First-principles data

BEEF-vdW predicts that rhombohedral CsRbSn2O3 (R-3m) has a median optical excitation energy of 4.522 eV.